First-principles data

| compound | symmetry | functional | remark | result |
|---|---|---|---|---|
| YVZr₂ | P3m1, #156 | DFT-r2SCAN | doubtful: it includes the strain energy of another functional's geometry | E_form 0.24 eV/atom |
| Hf₂ZrWN₄ | Cmmm, #65 | DFT-r2SCAN | - | mean atomic volume 11.3 A^3/atom |
| CdZnAsI | R3m, #160 | r2SCAN0 | - | calculated direct gap E_g,dir 1.399 eV |
| NdS | Fm-3m | DFT-PBE | - | net spin moment 1.83 Bohr magnetons per atom |